Calculated properties

According to scalar-relativistic r2SCAN, an isolated pair of neutral Ar and Re atoms (lowest electronic state found, head-on collision, by centre-of-mass energy) (remark: not checked against measurements) has a distance of closest approach at 300 eV of 0.839 Å, a distance of closest approach at 1000 eV of 0.602 Å and a distance of closest approach at 3000 eV of 0.4258 Å.
At the DD-PBE0 on HSE06 geometries level, an Y interstitial (Y(i)) in Si (charge +1, spin 1, about C3v symmetry, nucleus: Si with 4 Si at 2.31 to 2.55 Å and 1 Y at 2.57 Å, 2.57 Å from the atom with the most spin, mean of 3 alike) (remark: the ground state is unsure) shows a net spin within the atom's Voronoi cell of 0.047 electrons.
At the DD-r2SCAN level, an Al-for-Si substitution (Al(Si)) in low quartz (SiO2) (net magnetization 2 μB (q = +1), 1 μB (q = 0)) (remark: such values missed their lab check) shows a reorganisation energy λ for q = +1, starting at the q = 0 equilibrium geometry of 1.48 eV, an electron–phonon coupling strength (Huang–Rhys factor) in charge state +1, from the geometry of charge state 0 of 29, an effective phonon frequency ħΩ for charge state +1 in the +1/0 configuration coordinate diagram of 43 meV, a reorganisation energy λ for q = 0, starting at the q = +1 equilibrium geometry of 1.78 eV, an electron–phonon coupling strength (Huang–Rhys factor) in charge state 0, from the geometry of charge state +1 of 29 and an effective phonon frequency ħΩ for charge state 0 in the +1/0 configuration coordinate diagram of 54 meV.
At the harmonic transition-state theory on r2SCAN+rVV10//rev-vdW-DF2 level, Al(CH3)BrCl* → AlBrCl* + CH3* on Al-terminated Al3Ta(110) (remark: the same calculation in rev-vdW-DF2 missed its lab check on barriers; the saddle has no imaginary mode on a rigid slab) shows a log₁₀ of the forward rate constant kf (s⁻¹) at 200 °C of 4.1, a log₁₀ of the forward rate constant kf (s⁻¹) at 300 °C of 5.5, a log₁₀ of the forward rate constant kf (s⁻¹) at 400 °C of 6.6, a log10 of the reverse rate constant in s⁻¹ at 300 °C, per site at unit coverages of 11.0 and a log10 of the reactive sticking coefficient at 300 °C of 0.0.